Calculated properties

HCdOCl (P63mc) by r2SCAN+D3(BJ) (remark: doubtful) => hole mass (harmonic mean over directions) 1.739 m_e
NaLiTaNbO6 (No. 146), (1,1) superlattice by r2SCAN meta-GGA => hole mass (harmonic mean over directions) 2.850 m_e
Ag2AlInTe4 (No. 82), (1,1) superlattice by DFT-LDA => hole mass (harmonic mean over directions) 0.154 m_e, highest zone-centre vibration of the computed cell 301.0 cm⁻¹
cubic barium zirconate (No. 221) by GLLB-SC (remark: doubtful) => hole mass (harmonic mean over directions) 1.321 m_e
zirconium tetrachloride (ZrCl4) (No. 13) by vdW-DF-cx (remark: doubtful) => hole mass (harmonic mean over directions) 1.764 m_e
wurtzite ZnTe (P63mc) by DFT-LDA => hole mass (harmonic mean over directions) 0.179 m_e [experiment: ZnTe (zincblende, F-43m): hole mass 0.65 m_e (300 K)]
WMoSe2S2 (No. 187), (4,4) superlattice by DFT (PBE) => hole mass (harmonic mean over directions) 0.825 m_e
ZrTiSi2N4O2 (No. 1), (1,1) superlattice by WC => hole mass (harmonic mean over directions) 1.826 m_e
Rb2Li2SeS (P4mm), 1 + 1 superlattice by DFT (PBEsol) => hole mass (harmonic mean over directions) 0.966 m_e
Ge4S2TeSe (No. 6), (2,2) superlattice by DFT-LDA (remark: doubtful) => hole mass (harmonic mean over directions) 0.079 m_e
Al2Ga2P2AsSb (No. 81), (2,2) superlattice by RPBE+D3 => hole mass (harmonic mean over directions) 0.216 m_e
Sr2MgZnF8 (No. 123), (2,2) superlattice by PBEsol+D3(BJ) => hole mass (harmonic mean over directions) 2.036 m_e